Calculated properties

| Crystal | Symmetry | Theory | Result |
|---|---|---|---|
| SrEu2SbBr3 | P4/mmm | r2SCAN+rVV10 | strontium 4d density of states at the Fermi energy per eV per strontium atom 0.003; europium 5d density of states at the Fermi energy per eV per europium atom 0.005; europium 4f density of states at the Fermi energy per eV per europium atom 0.044; antimony 5s density of states at the Fermi energy per eV per antimony atom 0.00; antimony 5p density of states at the Fermi energy per eV per antimony atom 0.009; bromine 4p density of states at the Fermi energy per eV per bromine atom 0.001 |
| Zr$_{4}$PdSi | P4/mcc, #124 | r2SCAN | zirconium 4d density of states at the Fermi energy per eV per zirconium atom 0.76; palladium 4d density of states at the Fermi energy per eV per palladium atom 0.14; silicon 3p density of states at the Fermi energy per eV per silicon atom 0.12 |
| ScNi$_{2}$Cu$_{4}$ | I4/mmm, #139 | r2SCAN | scandium 3d density of states at the Fermi energy per eV per scandium atom 0.73; nickel 3d density of states at the Fermi energy per eV per nickel atom 0.62; copper 3d density of states at the Fermi energy per eV per copper atom 0.10 |
| Hf$_{2}$InN | P6$_{3}$/mmc, #194 | r2SCAN | hafnium 5d density of states at the Fermi energy per eV per hafnium atom 0.57; indium 5s density of states at the Fermi energy per eV per indium atom 0.012; indium 5p density of states at the Fermi energy per eV per indium atom 0.16; nitrogen 2p density of states at the Fermi energy per eV per nitrogen atom 0.056 |
| MnNi$_{6}$Pt$_{12}$ | R$\bar{3}$, #148 | r2SCAN | manganese 3d density of states at the Fermi energy per eV per manganese atom 0.24; nickel 3d density of states at the Fermi energy per eV per nickel atom 1.23; platinum 5d density of states at the Fermi energy per eV per platinum atom 0.73 |
| Ta$_{7}$Se$_{12}$ | C2/m, #12 | r2SCAN+rVV10 | tantalum 5d density of states at the Fermi energy per eV per tantalum atom 0.78; selenium 4p density of states at the Fermi energy per eV per selenium atom 0.12 |
| SrMg$_{2}$SnGe | I4mm, #107 | r2SCAN | strontium 4d density of states at the Fermi energy per eV per strontium atom 0.26; tin 5s density of states at the Fermi energy per eV per tin atom 0.044; tin 5p density of states at the Fermi energy per eV per tin atom 0.34; germanium 4s density of states at the Fermi energy per eV per germanium atom 0.043; germanium 4p density of states at the Fermi energy per eV per germanium atom 0.28 |
| Ti$_{2}$Pt$_{3}$Zn$_{2}$ | R$\bar{3}$m, #166 | r2SCAN | titanium 3d density of states at the Fermi energy per eV per titanium atom 1.07; platinum 5d density of states at the Fermi energy per eV per platinum atom 0.22; zinc 3d density of states at the Fermi energy per eV per zinc atom 0.004 |
| Cu2Au3Ga2 | C2/m | r2SCAN | copper 3d density of states at the Fermi energy per eV per copper atom 0.10; gold 5d density of states at the Fermi energy per eV per gold atom 0.080; gallium 4s density of states at the Fermi energy per eV per gallium atom 0.13; gallium 4p density of states at the Fermi energy per eV per gallium atom 0.32 |
| ZrNb$_{2}$Ga$_{4}$ | I4/mmm, #139 | r2SCAN | zirconium 4d density of states at the Fermi energy per eV per zirconium atom 0.39; niobium 4d density of states at the Fermi energy per eV per niobium atom 0.37; gallium 4s density of states at the Fermi energy per eV per gallium atom 0.014; gallium 4p density of states at the Fermi energy per eV per gallium atom 0.052 |
| HfZr$_{2}$Cu$_{4}$Si$_{4}$ | Immm, #71 | r2SCAN | hafnium 5d density of states at the Fermi energy per eV per hafnium atom 1.04; zirconium 4d density of states at the Fermi energy per eV per zirconium atom 1.09; copper 3d density of states at the Fermi energy per eV per copper atom 0.10; silicon 3p density of states at the Fermi energy per eV per silicon atom 0.13 |
| Hf2CuP | P21/m | r2SCAN | hafnium 5d density of states at the Fermi energy per eV per hafnium atom 0.80; copper 3d density of states at the Fermi energy per eV per copper atom 0.15; phosphorus 3p density of states at the Fermi energy per eV per phosphorus atom 0.073 |
| ScHfAu$_{2}$Ga$_{2}$ | P$\bar{6}$m2, #187 | r2SCAN | scandium 3d density of states at the Fermi energy per eV per scandium atom 1.01; hafnium 5d density of states at the Fermi energy per eV per hafnium atom 0.89; gold 5d density of states at the Fermi energy per eV per gold atom 0.085; gallium 4s density of states at the Fermi energy per eV per gallium atom 0.028; gallium 4p density of states at the Fermi energy per eV per gallium atom 0.22 |
| Pt5CuAg2 | I4/mmm | r2SCAN | platinum 5d density of states at the Fermi energy per eV per platinum atom 1.01; copper 3d density of states at the Fermi energy per eV per copper atom 0.22; silver 4d density of states at the Fermi energy per eV per silver atom 0.10 |
| NbV2As3 | Pmc21 | r2SCAN | niobium 4d density of states at the Fermi energy per eV per niobium atom 0.24; vanadium 3d density of states at the Fermi energy per eV per vanadium atom 0.30; arsenic 4s density of states at the Fermi energy per eV per arsenic atom 0.003; arsenic 4p density of states at the Fermi energy per eV per arsenic atom 0.060 |
| Sc$_{2}$CBi | R$\bar{3}$m, #166 | r2SCAN | scandium 3d density of states at the Fermi energy per eV per scandium atom 0.41; carbon 2p density of states at the Fermi energy per eV per carbon atom 0.015; bismuth 6s density of states at the Fermi energy per eV per bismuth atom 0.011; bismuth 6p density of states at the Fermi energy per eV per bismuth atom 0.23 |